Simulation summary

| compound | symmetry | system | method | result |
|---|---|---|---|---|
| Ag₂F₇GaMg weberite | - | neutral Mg vacancy, Mg-rich conditions | r2SCAN meta-GGA | defect formation energy without geometry optimisation 12.35 eV |
| K | Im3̄m | - | LAK | C33 4.3 GPa |